DFT results

PBEsol run on antiferrodistortive STO, biaxially strained by -0.75% in the (001) plane finished: strain energy Es = 1.525 meV per atom, mean in-plane normal stress in the tension-positive convention = -2.508 GPa
HSEsol run on Pb₂BeS₂Se (P3m1) finished: theoretical band gap Eg = 0.22 eV
LDA run on Ag₃Cu₃In₂ (Pmm2) finished: near-Fermi-level density of states (DOS, window half-width ≈ 0.2 eV) = 0.315 states/eV per atom
r2SCAN run on ordered Sn₀.₅Ge₀.₅Se (R3̄m), biaxially strained by +1% in the (0001) plane finished: cell volume per atom = 24.9 A^3/atom
PBE run on Ga₃AlAsSb₃ (P3m1), biaxially strained by +2% in the (101̄0) plane finished: c = 14.48 Å, D_calc = 4.784 g cm⁻³, average nearest-neighbor distance ⟨dNN⟩ = 2.630 Å, shortest center-to-vertex distance in the Sb coordination polyhedron = 2.671 Å, largest Sb–ligand distance in the first coordination shell = 2.750 Å, lattice strain Δd/d0 of the (101̄0) planes = -1.083 %
PBE+U run on ZnCrMnO₄ (C2/c) finished: cell length a = 8.296 Å, b-axis length = 8.446 Å, c = 6.022 Å, lattice angle β of the conventional cell = 133.0 °
PBEsol run on Sc2InAlO6 (Cm) finished: orientationally averaged effective hole mass (harmonic average) = 2.901 m_0
PBE run on ilmenite-type zinc metasilicate (R3̄) finished: theoretical Eg (direct) = 4.205 eV
WC run on CuPt-ordered InGaSb2 (R3m) finished: minimum optical phonon frequency ω_min at the Γ point (imaginary modes negative) = 37.23 cm-1
PET-MAD-S 1.6+D3(BJ) (machine-learned potential) run on ordered Hf₀.₅Ti₀.₅S₂ (P3̄m1), uniaxial strain ∥ [0001]: +1.2% finished: minimum optical phonon frequency ω_min at the Γ point (imaginary modes negative) = 30.28 cm-1
PBE run on Nb₇CrN₈ (P3̄m1) (remark: doubtful: it includes the strain energy of another functional's geometry) finished: heat of formation = -0.92 eV per atom
r2SCAN run on Li3Ge (Fm-3m) finished: cell volume per atom = 15.0 A^3/atom
MACE-MPA-0 (machine-learned potential) run on ZrSe₂ (zirconium diselenide) (P2₁/c) finished: cell volume per atom = 23.5 A^3/atom
optB88-vdW run on VBrCl (Cm) finished: largest local magnetic moment (spin contribution) = 2.726 μ_B
PET-OMat-S (machine-learned potential) run on ScBi₂RuO₆ (R3) finished: bulk elastic modulus = 114 GPa
LDA run on SnSe₂O₆ (Pa3̄) finished: theoretical Eg (direct) = 2.952 eV